Formula, Symmetry, Case, Method, Remark, Result
Cs2Mn2ZnO4, C2/c, -, PBE+U, -, maximum atom-resolved spin moment 4.520 μB
CoPbH3, Cmcm, -, rev-vdW-DF2, doubtful, maximum atom-resolved spin moment 0.267 μB
MnCdSeTe, Cm, -, HSE06, -, maximum atom-resolved spin moment 4.287 μB
TiNbO4, Pca21, -1.2% biaxial strain in the (100) plane, PBE, -, maximum atom-resolved spin moment 0.395 μB; total energy per atom referenced to zero strain 2.530 meV atom⁻¹; average in-plane stress (σ_xx + σ_yy)/2 (tensile > 0) -2.683 GPa